DFT results

Within DD-RSH-CAM, delafossite CuAlO2 (R-3m) (+1.6% uniaxial strain along [11-20], other dimensions held) is found to have a theoretical bandgap of 4.4 eV. MgScCu4 (F-43m) was studied in SevenNet-l3i5 (machine-learned potential), where its volume per atom equals 15 Å3/atom. Within LMBJ, ordered Al<sub>0.5</sub>Ga<sub>0.5</sub>Te (Cm, #8) is found to have a harmonic mean of the directional hole effective masses of 0.654 m_0. Within DFT-PBEsol, Au3Cu (Pmm2) is found to have an EPC constant λ of 0.245 and an electron mean free path λ (300 K) of 21.91 nm. Mo<sub>2</sub>PtRh (Cmmm, #65) was studied in DFT (LDA), where its theoretical bandgap equals 0.0 eV. WTi2Pt (P4/mmm) was studied in DFT-PBEsol, where its crystal density equals 12.99 g cm⁻³, its mean NN distance equals 2.702 Å, its unit-cell edge length a equals 4.361 Å, its c equals 3.191 Å and its average nearest-neighbor distance at the 12-coordinate Ti site equals 2.829 Å. Ti2ZnSn (P4/mmm) was studied in hybrid DFT (HSE06), where its elastic stiffness constant C<sub>13</sub> equals 73.03 GPa, its elastic stiffness constant C<sub>33</sub> equals 169.1 GPa, its elastic stiffness constant C<sub>44</sub> equals 67.91 GPa, its polycrystalline Poisson's ratio ν (Hill average) equals 0.297, its polycrystalline longitudinal elastic wave velocity v<sub>l</sub> equals 5.175 km s⁻¹ and its transverse elastic wave velocity in the polycrystal equals 2.780 km s⁻¹. Au<sub>3</sub>Ge (Pm-3m, #221) was studied in DFT-PBEsol, where its bulk elastic modulus equals 136 GPa. S<sub>2</sub>Sn (Pna2<sub>1</sub>, #33) was studied in PET-MAD-S 1.6 (machine-learned potential), where its volume per atom equals 28 Å3/atom. CoFe<sub>3</sub>Mn<sub>2</sub> (P4/mmm, #123) was studied in SevenNet-l3i5 (machine-learned potential) (remark: without LO-TO splitting), where its maximum zone-center phonon frequency (no LO-TO splitting) equals 398 1/cm. ordered Cd<sub>0.5</sub>Hg<sub>0.5</sub>Se<sub>0.5</sub>S<sub>0.25</sub>Te<sub>0.25</sub> (Pm, #6) was studied in DFT (LDA), where its G<sub>H</sub> equals 14.60 GPa, its E<sub>VRH</sub> equals 40.19 GPa, its maximum phonon frequency at Γ (simulation cell) equals 257.4 1/cm, its polycrystalline Poisson's ratio ν (Hill average) equals 0.376, its polycrystalline longitudinal elastic wave velocity v<sub>l</sub> equals 3.264 km s⁻¹ and its transverse elastic wave velocity in the polycrystal equals 1.455 km s⁻¹. AgIn<sub>4</sub>Ni (P4/mmm, #123) (at 1.5 GPa) was studied in HISS (remark: without LO-TO splitting), where its maximum zone-center phonon frequency (no LO-TO splitting) equals 197 1/cm. Si2CGe (Pmn21) (+1.2% uniaxial strain along [010]) was studied in hybrid DFT (HSE06), where its volume per atom equals 15 Å3/atom. Ga2B2AsP3 (Pm) was studied in DFT (r2SCAN), where its average nearest-neighbor distance at the 4-coordinate Ga site equals 2.318 Å. AgHg<sub>2</sub>ScSe<sub>4</sub> (I-42m, #121) (on the lattice of AgHg2AlSe4) was studied in SevenNet-l3i5 (machine-learned potential) (remark: without LO-TO splitting), where its maximum zone-center phonon frequency (no LO-TO splitting) equals 238 1/cm. LiPtSnY (F-43m, #216) was studied in DFT (r2SCAN), where its volume per atom equals 19 Å3/atom. Within Stillinger-Weber (force field), ordered Cd<sub>0.25</sub>Hg<sub>0.75</sub>S<sub>0.75</sub>Se<sub>0.25</sub> (R3m, #160) is found to have a bulk elastic modulus of 62 GPa. Ca<sub>2</sub>IO<sub>6</sub>Tl (R3, #146) was studied in SevenNet-0 (machine-learned potential), where its heat of formation equals -1.6 eV/atom. Within DFT (r2SCAN), BeO (Pm-3n, #223) (at 15 GPa) is found to have a lowest Γ-point phonon frequency excluding acoustic modes (imaginary reported as negative) of 319.4 1/cm, a κ<sub>l</sub>,avg (300 K) of 71.06 W/(m·K) and a mean phonon thermal conductivity κ<sub>ph</sub> at room temperature, excluding phonon-isotope scattering of 71.23 W/(m·K). In experiments on BeO (P63mc) at ambient pressure, the thermal conductivity is 240 W/(m K) (298 K). Within mTASK, ordered Mg<sub>0.5</sub>Cd<sub>0.25</sub>Zn<sub>0.25</sub>Te (Pmm2, #25) is found to have a harmonic mean of the directional hole effective masses of 0.407 m_0. Mn<sub>2</sub>S<sub>4</sub>Sn (Cmmm, #65) (+1.5% shear strain between [010] and [100]) was studied in PBEsol+DMFT, where its highest long-lived on-site d-electron moment in the paramagnetic (PM) phase equals 4.777 μB and its largest instantaneous d-electron local moment equals 4.800 μB. SrMgCu2Hg2 (P-3m1) was studied in DFT (r2SCAN), where its theoretical bandgap equals 0.0 eV. Within DFT-PBEsol, Ti2NAs (P63/mmc) is found to have an electrical resistivity at 300 K of 24 μΩ·cm. Within r2SCAN+rVV10, SSe<sub>5</sub>W<sub>2</sub>Zr (Cm, #8) is found to have an average nearest-neighbor distance at the 6-coordinate W site of 2.561 Å.